First-principles data

Task: estimate the r2SCAN shifted to the HSE06 gap result for Ca₂Cu₂ZrS₅ (C2/m).
Answer: principal refractive index at 589 nm (11° from a) 2.73, refractive index nb at 589 nm 3.02 and refractive index at 589 nm at 15° to the c axis 3.24

Q: What does r2SCAN+U+rVV10 shifted to the HSE06 gap give for Rb₂VI₄Cl₂ (C2/m)?
A: The refractive index at 589 nm at 57° to the c axis is 1.32, the refractive index at 589 nm in a direction 8° from the b axis is 2.03 and the principal refractive index at 589 nm (17° from a) is 2.31.

Task: estimate the r2SCAN shifted to the HSE06 gap result for Nd₂Hf₂O₅S₂ (I4/mmm).
Answer: refractive index for 589 nm light polarised normal to the c axis 2.26 and index of refraction for c-polarized light (589 nm) 2.24

Task: estimate the r2SCAN shifted to the HSE06 gap result for β-K₃AlF₆.
Answer: refractive index for 589 nm light polarised normal to the c axis 1.39 and index of refraction for c-polarized light (589 nm) 1.40
As measured, K3AlF6 (I41/a) has a refractive index of 1.377 (at 589 nm).

Task: estimate the r2SCAN shifted to the HSE06 gap result for Rb3Sr2BiO6 (C2/m).
Answer: refractive index along c* at a wavelength of 589 nm 1.90, a-axis refractive index at 589 nm 1.95 and refractive index nb at 589 nm 1.95

Task: estimate the r2SCAN shifted to the HSE06 gap result for Ba₂Cu₃O₆ (P2/m).
Answer: refractive index at 589 nm approximately along c* 2.17, refractive index nb at 589 nm 1.94 and principal refractive index at 589 nm (8° from a) 4.85

Task: estimate the r2SCAN shifted to the HSE06 gap result for LiGaAs₂O₇ (C2).
Answer: principal refractive index at 589 nm (8° from a) 1.76, refractive index at 589 nm approximately along c* 1.80 and refractive index nb at 589 nm 1.81

Task: estimate the r2SCAN+U+rVV10 shifted to the HSE06 gap result for NH₄CrF₄ (P4₂/mbc).
Answer: refractive index for 589 nm light polarised normal to the c axis 1.52 and index of refraction for c-polarized light (589 nm) 1.54

Task: estimate the r2SCAN+U shifted to the HSE06 gap result for Mn₃(P₂O₇)₂ (P-1).
Answer: refractive index at 589 nm at 29° to the c axis 1.51, principal refractive index at 589 nm (43° from a) 1.57 and refractive index at 589 nm in a direction 32° from the b axis 2.13

Task: estimate the r2SCAN+U shifted to the HSE06 gap result for NiCoMnF₆ (P4₂nm).
Answer: refractive index for 589 nm light polarised normal to the c axis 1.54 and index of refraction for c-polarized light (589 nm) 1.55

Task: estimate the r2SCAN shifted to the HSE06 gap result for AgReO₄ (Pmn2₁).
Answer: a-axis refractive index at 589 nm 2.16, refractive index nb at 589 nm 2.12 and index of refraction for c-polarized light (589 nm) 2.08

Q: What does r2SCAN shifted to the HSE06 gap give for MgZrN₂ (Pnma)?
A: The a-axis refractive index at 589 nm is 2.53, the refractive index nb at 589 nm is 2.65 and the index of refraction for c-polarized light (589 nm) is 2.50.

Q: What does r2SCAN+rVV10 shifted to the HSE06 gap give for RbK₃Na₂Bi₂ (P3m1)?
A: The refractive index for 589 nm light polarised normal to the c axis is 3.83 and the index of refraction for c-polarized light (589 nm) is 3.37.

Q: What does r2SCAN+U shifted to the HSE06 gap give for Li₁₁Co₂O₈ (Pmm2)?
A: The a-axis refractive index at 589 nm is 1.85, the refractive index nb at 589 nm is 1.85 and the index of refraction for c-polarized light (589 nm) is 1.79.

Q: What does r2SCAN shifted to the HSE06 gap give for Na₂Cu₂US₄ (C2/m)?
A: The refractive index along c* at a wavelength of 589 nm is 2.34, the a-axis refractive index at 589 nm is 2.71 and the refractive index nb at 589 nm is 3.00.

Q: What does r2SCAN+rVV10 shifted to the HSE06 gap give for Rb2TiBr2Cl4 (I4/mmm)?
A: The refractive index for 589 nm light polarised normal to the c axis is 2.01 and the index of refraction for c-polarized light (589 nm) is 2.12.

Q: What does r2SCAN shifted to the HSE06 gap give for BaWTeO5F2 (P21/c)?
A: The principal refractive index at 589 nm (6° from a) is 1.91, the refractive index nb at 589 nm is 2.01 and the refractive index at 589 nm approximately along c* is 2.05.

Q: What does r2SCAN shifted to the HSE06 gap give for Rb3LiPu2O6 (C2/m)?
A: The refractive index at 589 nm approximately along c* is 1.82, the principal refractive index at 589 nm (5° from a) is 2.07 and the refractive index nb at 589 nm is 2.08.

Task: estimate the r2SCAN+rVV10 shifted to the HSE06 gap result for NaAsSe₃ (P2₁).
Answer: refractive index at 589 nm at 20° to the c axis 2.97, principal refractive index at 589 nm (23° from a) 3.62 and refractive index nb at 589 nm 3.29

Q: What does r2SCAN shifted to the HSE06 gap+SOC give for alpha-Bi₂O₃?
A: The refractive index nb at 589 nm is 2.51, the refractive index at 589 nm at 8° to the c axis is 2.60 and the refractive index at 589 nm for light polarized almost perpendicular to the bc plane is 2.67.
In experiments on it, the refractive index is 2.42 (α (bismite), at 589 nm).

Task: estimate the r2SCAN shifted to the HSE06 gap+SOC result for CaPbBr₄ (C2/m).
Answer: refractive index at 589 nm for light polarized almost perpendicular to the bc plane 2.06, refractive index nb at 589 nm 2.15 and refractive index at 589 nm at 9° to the c axis 2.17

Q: What does r2SCAN+rVV10 shifted to the HSE06 gap give for C9H13ClN2O2 (P-1)?
A: The principal refractive index at 589 nm (4° from a) is 1.67, the RI (λ = 589 nm, close to the ac-plane normal) is 2.04 and the refractive index at 589 nm at 14° to the c axis is 2.08.

Q: What does r2SCAN shifted to the HSE06 gap give for Ag3In(IO3)6 (P-1)?
A: The refractive index at 589 nm for light polarized almost perpendicular to the bc plane is 2.05, the refractive index at 589 nm at 18° to the c axis is 2.10 and the refractive index at 589 nm in a direction 33° from the b axis is 2.17.

Q: What does r2SCAN shifted to the HSE06 gap+SOC give for orthorhombic Bi₄Ti₃O₁₂ (Aea2)?
A: The a-axis refractive index at 589 nm is 2.50, the refractive index nb at 589 nm is 2.55 and the index of refraction for c-polarized light (589 nm) is 2.49.
When Bi4Ti3O12 (phase not stated) is measured, the refractive index is 2.6725 (at 589 nm) and the refractive index is 2.59 (single crystal).